Simulation summary

compound	space group	case	functional	remark	result
Ti3Hf2MgN6	No. 12	-	DFT (r2SCAN)	-	net magnetic moment μ 0.0 Bohr magnetons per atom
SnMgI4	No. 164	-	DFT (r2SCAN)	-	shear modulus 6 GPa; elastic modulus (E) 14 GPa
Cd4TiO2F8	P4/nmm	-	HSE06+D3	-	calculated VBM–CBM gap 2.9 eV
NaGeP	No. 186	-	hybrid DFT (HSE06)	-	calculated VBM–CBM gap 1.1 eV
CaNaSb	No. 62	-	r2SCAN+rVV10	-	atomic volume 29 Å³/atom
Nb5Cr3Se20	No. 6	(10-2) facet	r2SCAN+rVV10	-	E_surf 0.3 J m-2
Co2PtGe4As2	P21/c	-	DFT (r2SCAN)	the magnetic order is undecided	net magnetic moment μ 0.0 Bohr magnetons per atom
AlO2H	No. 8	-	DFT (r2SCAN)	-	net magnetic moment μ 0.0 Bohr magnetons per atom
W4TaGeB2	No. 140	(001) facet	DFT (r2SCAN)	-	E_surf 2.7 J m-2
Ti2Co3Ni3	P63/mmc	-	DFT (r2SCAN)	-	E_form -0.3 eV per atom
Be4ThN4	P42/mmc	-	hybrid DFT (HSE06)	-	calculated VBM–CBM gap 2.5 eV
Mo16Ta2H3Te24	No. 2	(001) facet	DFT (r2SCAN)	-	electron work function 5.0 eV
WCo2Be	Fm-3m	-	DFT (r2SCAN)	-	K0 247 GPa
Os4FeMn3	No. 123	-	DFT (r2SCAN)	-	E_form 0.0 eV per atom
MnKS2	No. 119	-	DFT (r2SCAN)	-	highest magnetic moment on any atom 3.71 Bohr magnetons; magnetisation μ0M 0.50 T; absolute DOS spin polarization at EF 100 %; energy change from FM to the most stable non-FM ordering 30 meV per magnetic atom
PbCu12Zn6Ge5S24	C2	gap: own, wavelength: 589, thickness: 500	DFT (r2SCAN)	-	calculated energy of the absorption threshold above the fundamental gap 0.06 eV; calculated Kane energy at the minimum direct band gap 0.51 eV; 589 nm refractive index 2.98; double refraction for 589 nm light 0.072